Simulation summary

rhombohedral AlS in R3m, #160 was studied in DFT-HSE06, where its computed electronic band gap equals 2.1 eV. Within DFT-r2SCAN, tetragonal YScZr8N10 in P4/m, #83 is found to have a modulus of rigidity (G) of 162 GPa and an E of 400 GPa. Within DFT-r2SCAN, rhombohedral BaTiO3 in R3m is found to have a ρ of 5.94 g/cc, a ΔE vs. competing phases of -40 meV per atom and an E_coh per atom of 6.44 eV per atom. When BaTiO3 (P4mm) is measured, the density is 6 g/cm³ (300 K). triclinic Ba8PbSn7O16 in P1, #1 was studied in r2SCANh, where its V/N equals 20 Å3/atom. Within DFT-r2SCAN, hexagonal BaIr3Ga2 in P6/mmm, #191 is found to have a V/N of 18 Å3/atom. Within r2SCAN, harmonic, antiperovskite La3SnN is found to have a lowest Γ-point optical phonon frequency (r2SCAN, negative if imaginary) of 91 cm⁻¹, a r2SCAN maximum zone-center phonon frequency without the nonanalytic correction of 305 cm⁻¹, a min. cell-doubling phonon freq. (r2SCAN, imaginary as negative) of 32 cm⁻¹, a frequency of the most unstable phonon mode from r2SCAN (negative, or 0 if all modes are stable) of 0 cm⁻¹, an ω_max (r2SCAN) of 337 cm⁻¹ and an average phonon frequency ⟨ω⟩ calculated with r2SCAN of 132 cm⁻¹. Within r2SCANh, orthorhombic BaCa23Ti4O32 in Cmmm, #65 is found to have a V/N of 14 Å3/atom. Within r2SCAN+rVV10, a (100)-oriented surface of CoAl2O4 spinel (atoms: relaxed in HSE06) is found to have an ionization potential (semilocal DFT) of 4.73 eV and an electron affinity Eea calculated with a semilocal XC functional of 2.46 eV.